Simulation summary

At the transition-state theory on rev-vdW-DF2//r2SCAN+rVV10 level, the reaction [C4H3S]* + Mo(CO)6 → [C4H3S]Mo(CO)5* + CO at a full inhibitor layer of thiophene (bound by thiophene → C4H3S* + ½ H2; 3.9 per nm²) on pristine TiN(100) (1.78 nm² slab cell, gas phase at 10 Pa) (remark: not checked against measurements; its electronic state is in doubt; other bonds change too; with estimated vibrations) shows a log10(r_net / s⁻¹) per site at 150 °C, competing reactions neglected of -12.3, a log10(r_net / s⁻¹) per site at 250 °C, competing reactions neglected of -10.4 and a log10(r_net / s⁻¹) per site at 350 °C, competing reactions neglected of -9.0.

At the transition-state theory on ωB97M-V//r2SCAN+rVV10 level, the reaction O-H* + TiBr4 → O-TiBr3* + HBr at a full inhibitor layer of (dimethylamino)trimethylsilane (bound by SiMe3(NMe2) + H* → SiC3H9* + C2H7N; 2.8 per nm²) on a-SiO₂ (4.1 OH/nm²) (1.45 nm² slab cell, gas phase at 10 Pa) (remark: not checked against measurements; one patch of a glass that a learned potential made; the slab has a lower form; with estimated vibrations) shows a log10(r_net / s⁻¹) per site at 250 °C, competing reactions neglected of -14.9, a log10(r_net / s⁻¹) per site at 400 °C, competing reactions neglected of -11.8 and a log10(r_net / s⁻¹) per site at 550 °C, competing reactions neglected of -9.8.

According to transition-state theory on optB88-vdW//r2SCAN+rVV10, the reaction Ru(tmm)(CO)3 → Ru(tmm)(CO)2* + CO* (Ru(tmm)(CO)3 = tricarbonyl(trimethylenemethane)ruthenium) at a full inhibitor layer of (tert-butyl)(dimethylamino)dimethylsilane (bound by SiMe2(tBu)(NMe2) → SiC8H20N* + ½ H2; 1.9 per nm²) on bare Ru(0001) surface (1.57 nm² slab cell, gas phase at 10 Pa) (remark: not checked against measurements; from a constrained structure, not a true saddle; the inhibitors move aside, over an unknown barrier; the rate leaves out the wait in a deeper state, so may be far too fast; the top may be a constrained point on the way into the layer; with estimated vibrations) has a log10(r_net / s⁻¹) per site at 150 °C, competing reactions neglected of -9.8, a log10(r_net / s⁻¹) per site at 250 °C, competing reactions neglected of -8.2 and a log10(r_net / s⁻¹) per site at 350 °C, competing reactions neglected of -7.1.

At the transition-state theory on rev-vdW-DF2//r2SCAN+rVV10 level, the reaction HfCp(NMe2)3 → C11H22HfN3* + H* (by C-H scission; HfCp(NMe2)3 = (cyclopentadienyl)tris(dimethylamido)hafnium) at a full inhibitor layer of aniline (bound by aniline → C6H6N* + ½ H2; 2.7 per nm²) on bare W(110) (1.48 nm² cell, gas at 10 Pa) (remark: not checked against measurements; a product has no bond to the surface, and might desorb; assumes that the H is carried off; with estimated vibrations) shows a log10(r_net / s⁻¹) per site at 150 °C, competing reactions neglected of -11.4, a log10(r_net / s⁻¹) per site at 250 °C, competing reactions neglected of -10.6 and a log10(r_net / s⁻¹) per site at 350 °C, competing reactions neglected of -10.0.